Simulation summary

compound	symmetry	system	functional	remark	Voronoi atomic spin population ρ [electrons]
HfZrO₄	Pc	tungsten atom occupying a hafnium lattice site complexed with an aluminum atom occupying a hafnium lattice site, polar orthorhombic phase, Hf and Zr in alternate (001) planes, charge -1, spin 1, about C1 symmetry, nucleus: Zr with 7 O at 2.09 to 2.29 Å, 3.38 Å from the atom with the most spin	DD-PBE0 on HSE06 geometries	-	0.008
ferroelectric orthorhombic HfO₂	-	oxygen-site vacancy complexed with an yttrium atom occupying a hafnium lattice site, charge 0, spin 1/2, on the O site with 3 Hf at a mean 2.10 Å, about C1 symmetry, nucleus: Hf with 6 O at 2.03 to 2.20 Å, with the most spin	DD-PBE0 on HSE06 geometries	the electron may be partly the host's own	0.240